Calculated properties

Compound & Symmetry & Case & lab value & Theory & Remark & Result \\
\hline
(10$\bar{1}$0)-oriented wurtzite CdS surface & P6$_{3}$mc, hexagonal & thickness t = 18.2 Å & CdS (P63mc): electron affinity = 4.5 eV (approximate value) & PBE0@PBE & - & conduction band minimum below the vacuum level 4.2 eV \\
Mg$_{4}$SnSiO$_{8}$ & F$\bar{4}$3m, cubic & - & - & PBE+D3(BJ) & - & CBM effective mass 0.33 m_0 \\
MoSSe & P$\bar{3}$m1, trigonal & neutral Mo self-interstitial ($\mathrm{Mo_{i}}$), 24-site supercell, all Δμ = 0 relative to the elemental phases & - & DFT (LDA) & doubtful: it includes the strain energy of another functional's geometry & formation energy 1.3 eV \\
(11$\bar{2}$0)-oriented In$_{3}$NAs$_{2}$ surface & P3m1, trigonal & thickness t = 4.0 Å & - & DFT (PBE) & - & calculated E$_{g}$ 1.5 eV \\
LaB$_{4}$C$_{2}$ & Amm2, orthorhombic & Hf atom occupying a La lattice site ($\mathrm{Hf_{La}}$), on 1 of 4 sublattice sites & - & DFT (PBE) & - & substitutional energy 2.6 eV \\
(11$\bar{2}$0)-oriented AgHF$_{2}$ surface & R$\bar{3}$m, rhombohedral & thickness t = 7.4 Å & - & DFT (PBE) & doubtful: it includes the strain energy of another functional's geometry & γ$_{surf}$ 0.1 J m-2 \\
(010)-oriented Ti$_{2}$CoPtSi$_{2}$ surface & P2$_{1}$/m, monoclinic & thickness t = 3.7 Å & - & DFT (PBEsol) & - & nearest-neighbor distance averaged over all atoms 2.333 Å; separation of the film's two opposite outermost atomic planes 2.400 Å; minimum interatomic distance 2.200 Å \\
Sc$_{2}$InGaO$_{6}$ & R3, rhombohedral & neutral Sc vacancy ($\mathrm{V_{Sc}}$) (site 1 of 2), 40-atom supercell & - & DFT (LDA) & - & calculated maximum bandgap in the neighbourhood of the Fermi energy 3.372 eV; calculated ε(lowest unoccupied) − ε(highest occupied) 0.000 eV \\
BN & P$\bar{6}$m2, hexagonal & 2D slab, 1-layer & - & HSEsol & - & VBM depth below vacuum 6.7 eV \\
SnGeSb$_{4}$Te$_{8}$ & - & 2D slab & - & DFT (PBEsol) & - & VBM depth below vacuum 4.7 eV \\
Ge$_{4}$STe$_{3}$ & - & 2D slab & - & revTPSS & doubtful & VBM depth below vacuum 4.1 eV \\
(100)-oriented Si$_{5}$CGe$_{4}$ surface & Imm2, orthorhombic & thickness t = 5.6 Å & - & DFT (PBE) & - & workfunction 4.5 eV \\
O3-type NaFeO$_{2}$ & - & P atom occupying an O lattice site ($\mathrm{P_{O}}$), on 1 of 14 sublattice sites & - & DFT (PBE) & not the ground state & unit-cell edge length a 3.112 Å; cell parameter along the c axis 16.42 Å; mean dopant-site bond length (CN = 3) 2.259 Å; change in cell volume per atom 4.552 % \\
Al4P3As & Amm2 & neutral Al-on-As antisite, 32-atom cell & - & DFT (LDA) & doubtful: the moment doesn't fit the electron count, so bands are partly filled on this k-mesh & net magnetic moment of the simulation cell (spin only) 1.333 μ_B; largest local spin magnetic moment μ$_{spin}$ 0.398 μ_B \\
Al3GaN4 & P63mc & - & - & DFT (LDA) & doubtful: it includes the strain energy of another functional's geometry & ΔH$_{f}$ -1.4 eV/atom \\
(110)-oriented B2 RuAl surface & Pm$\bar{3}$m, cubic & thickness t = 12.6 Å & - & DFT (PBEsol) & - & γ$_{surf}$ 2.6 J m-2 \\